pristine α-Al2O3(0001), reacted MoF6 (split into F4Mo (on Al and O) and 2 × F (on Al)), coverage 0.73 per nm² by r2SCAN on r2SCAN+rVV10 geometries (remark: other products may be lower) → ΔE_vac relative to the adsorbate-free surface 1.31 eV
β-Si3N4(0001) with surface densities of 6.0 nm⁻² for NH2 and 6.0 nm⁻² for NH, band of the Si-N stretch of NH2 bonded to Hf and Si (mixed with the motion of the slab's own bonds; 4 modes per cell) at the reacting site after the step N-H* + Hf(OMe)4 → N-Hf(OMe)3* + MeOH, 1.5 nm² cell by r2SCAN+rVV10 (remark: such values missed their lab check in r2SCAN+rVV10; the product may have lower forms) → intensity-weighted band center in the harmonic approximation 822 cm⁻¹, harmonic frequency ω of the deuterated analog (D for H) 801 cm⁻¹
the gas-phase dissociation RuHF2⁻ → RuF2⁻ + H by ωB97M-V//ωB97X-D3(BJ) (remark: not checked against measurements) → energy of dissociation at 0 K 2.32 eV
interstitial H atom near the interface of a Si2N2O layer on Si(001), 4.3 Å into the amorphous Si2N2O from interface 2, bonded to 1 N at charge +1, bonded to 2 Si at charge -1, Fermi level at the VBM of Si, against H2 molecules by HISS (remark: one site in one model; not checked against measurements) → E_f (q = +1) -0.49 eV
amorphous InGaZnO_x (In/Ga/Zn molar ratio 2/1/1), In atom (bonded to 5 O; to 6 O without the defect; 3.61 Å from the defect) at interstitial H (charge -1; as H on metal; nearest metals Ga at 1.8 Å, In at 2.0 Å, Zn at 2.5 Å, In at 3.1 Å and Ga at 3.2 Å) by HSE06 on r2SCAN geometries (remark: such values missed their lab check, which had only other elements; a learned potential made the glass; usually not the lowest form at this charge) → quadrupole coupling constant C_Q of ¹¹⁵In 122 MHz
surface step CHCHCHC(CH)CHC* + O* → CCHCHC(CH)CHC* + OH* on the (111) face of rhodium by rev-vdW-DF2 (remark: this method missed its lab check) → activation energy relative to the separately adsorbed reactants 1.46 eV
monoclinic InGaZnO4 (IGZO) (space group P2/m), bromine diffusing interstitially, with its cations ordered, path: the lowest for long-range travel along one line, charge +1 by HSE06 (remark: a rival form or path lies close; not checked against measurements) → pressure derivative of the migration barrier, dE_m/dP -3.0 Å3, strain derivative of the migration barrier for biaxial strain in the (001) plane (tensile positive) 186 meV/%, strain sensitivity of the diffusion (migration) barrier, ∂E_m/∂ε, uniaxial stress along [100], tension positive 169 meV/%
H2PO4⁻-assisted Si–O hydrolysis step in the aqueous etching of SiO2 (modeled by the Si(OH)F2-OSiH3 cluster), 3 further explicit waters, etchant at 1 mol/L, associative path by ωB97M-V/C-PCM//B3LYP-D4 (remark: this method missed its lab check; the change with temperature is unreliable) → log₁₀(k_TST/s⁻¹) per bond (80 °C, [etchant] = 1 M) 6.3, log₁₀(k_TST/s⁻¹) per bond (160 °C, [etchant] = 1 M) 5.7